With r2SCAN, we obtain for monoclinic CaGe2O5 an electronic permittivity by r2SCAN of 3.54.